Calculated properties

Crystal	Case	Method	Remark	Isotropic ¹⁷O hyperfine coupling [MHz]	Principal ¹⁷O hyperfine value (smallest in size) [MHz]	Principal ¹⁷O hyperfine value (middle in size) [MHz]	Principal ¹⁷O hyperfine value (largest in size) [MHz]
a-In–Ga–Zn–O with cation ratio In:Ga:Zn = 3:1:2	O atom (neighbours Ga at 1.85 Å (which has 4 O), In at 2.13 Å (3 O), In at 2.14 Å (5 O); 3.47 Å from the defect) at an O vacancy holding one H (charge 0; as H on metal; the missing O was bonded to 2 In and 1 Ga; nearest metals Ga at 1.8 Å, In at 2.4 Å, In at 2.5 Å, Ga at 3.1 Å and Zn at 3.2 Å)	r²SCAN	not checked against measurements; a learned potential made the glass; it may ionize in a larger cell; this form is never the stable one in HSE06	-100	-91.0	-91.0	-118
amorphous Ga$_2$O$_3$	O atom (neighbours Ga at 1.84 Å (which has 3 O), Ga at 1.88 Å (5 O), Ga at 1.98 Å (3 O); 2.39 Å from the defect) at an O vacancy with one H 3.4 Å away (charge 0; as H on metal; the missing O was bonded to 3 Ga; the metals nearest to the vacant site are Ga at 2.2 Å, Ga at 2.4 Å, Ga at 2.6 Å, Ga at 3.1 Å and Ga at 3.3 Å)	HSE06 on r²SCAN geometries	not checked against measurements; a learned potential made the glass; this form is never the stable one in HSE06	-87.0	-76.0	-77.0	-107